Calculated properties

Pt5Cu in Cmmm; EAM (force field); lowest zone-center optical phonon frequency (negative if imaginary): 92.67 cm^-1
Al5AsSb4 in I-4; HLE17; computed energy gap: 1.67 eV
Sr2TeF2 in I4/mmm; PBEsol; incompressibility: 51 GPa
NbSiAs in No. 129; PBEsol; average DOS within approximately ±0.2 eV of the Fermi level: 0.197 states/eV per atom
lead tin mercury telluride (Pb3Sn2HgTe6) in No. 12; PBEsol (remark: without LO-TO splitting); highest optical phonon frequency at Γ: 112 cm^-1
InAl2P2As in No. 119; HSE06; computed energy gap: 2.20 eV
TaAu intermetallic in No. 123, in the TaPt lattice; TPSS; average DOS within approximately ±0.2 eV of the Fermi level: 0.701 states/eV per atom; Fermi velocity averaged over the Fermi surface: 6.219 10⁵ m/s
CsNaLiTaS4 in No. 82, external pressure of 4 GPa; AM05; atomic volume: 24.3 Å³/atom